Simulation summary

[DFT-r2SCAN] Mg6IrAg3 (P2_1/m): worst-axis ρ0λ = 18.6 ×10⁻¹⁶ Ω m²
[DFT-r2SCAN] ScPt4ZnGa2 (P4/mmm): worst-axis ρ0λ = 80.1 ×10⁻¹⁶ Ω m²
[DFT-r2SCAN] Y2Ni4GeP3 (P-4m2): worst-axis ρ0λ = 25.4 ×10⁻¹⁶ Ω m²
[DFT-r2SCAN] Ba3PdAg (Cmcm): worst-axis ρ0λ = 62.2 ×10⁻¹⁶ Ω m²
[DFT-r2SCAN] Y2CuSi3 (P6/mmm): worst-axis ρ0λ = 30.7 ×10⁻¹⁶ Ω m²
[DFT-r2SCAN] MgCu2Au (Pmmn): worst-axis ρ0λ = 11.5 ×10⁻¹⁶ Ω m²
[DFT-r2SCAN] β-magnesium silver antimonide: worst-axis ρ0λ = 76.3 ×10⁻¹⁶ Ω m²
[DFT-r2SCAN] K6InSn2 (R-3m): worst-axis ρ0λ = 149 ×10⁻¹⁶ Ω m²
[DFT-r2SCAN] Sr2Au2In (C2/c): worst-axis ρ0λ = 23.9 ×10⁻¹⁶ Ω m²
[DFT-r2SCAN] Mg6In2Sn (P42/mnm): worst-axis ρ0λ = 12.9 ×10⁻¹⁶ Ω m²
[DFT-r2SCAN] TiIrSi (P-62m): worst-axis ρ0λ = 28.7 ×10⁻¹⁶ Ω m²
[DFT-r2SCAN] Y6Pd2Al (Immm): worst-axis ρ0λ = 51.9 ×10⁻¹⁶ Ω m²
[DFT-r2SCAN] Pt2AgSi4 (R-3m): worst-axis ρ0λ = 37.1 ×10⁻¹⁶ Ω m²
[DFT-r2SCAN] Y2Ir4InSn3 (P-4m2): worst-axis ρ0λ = 22.7 ×10⁻¹⁶ Ω m²
[DFT-r2SCAN] La4RuCu (C2/c): worst-axis ρ0λ = 25.9 ×10⁻¹⁶ Ω m²
[DFT-r2SCAN] HfTi2Ag (P4/mmm): worst-axis ρ0λ = 33.1 ×10⁻¹⁶ Ω m²